DFT results

crystal & theory & remark & 298 K reaction enthalpy [kJ/mol] \\
\hline
the gas-phase silylation IrH(CO)4 + SiH4 → Ir(SiH3)(CO)4 + H2 & r2SCAN-D4//ωB97X-D3(BJ) & not checked against measurements & -26.3 \\